First-principles data

Q: What does hybrid DFT (HSE06) give for the B-Fe pair (B_Ga–Fe_Ga) in α-GaN (ground-state configuration in each charge state) (remark: not checked against measurements)?
A: The transition level above the valence band top at a hydrostatic volume change of -1.5% (+1/0) is 0.161 eV, the transition level above the valence band top at a hydrostatic volume change of +1.5% (+1/0) is 0.377 eV, the transition level above the valence band top at +2% biaxial strain in the (001) plane (+1/0) is 0.487 eV, the transition level above the valence band top at -1% strain under uniaxial stress along [100] in the most favourable orientation (+1/0) is 0.221 eV and the transition level above the valence band top at +1% strain under uniaxial stress along [100] in the most favourable orientation (+1/0) is 0.317 eV.

Task: estimate the hybrid DFT (HSE06) result for the Al-Ta pair (Al_Hf–Ta_Hf) in monoclinic HfO2 (ground-state configuration in each charge state) (remark: the pair may not be bound; the supercell may bias an open shell's anisotropy; its two charges lie on unlike sites or axes; not checked against measurements).
Answer: transition level above the valence band top at a hydrostatic volume change of -1.5% (-1/-2) 5.448 eV, transition level above the valence band top at a hydrostatic volume change of +1.5% (-1/-2) 5.317 eV, transition level above the valence band top at -2% biaxial strain in the (001) plane (-1/-2) 5.563 eV, transition level above the valence band top at +2% biaxial strain in the (001) plane (-1/-2) 5.200 eV, transition level above the valence band top at -1% strain under uniaxial stress along [100] (-1/-2) 5.448 eV and transition level above the valence band top at +1% strain under uniaxial stress along [100] (-1/-2) 5.301 eV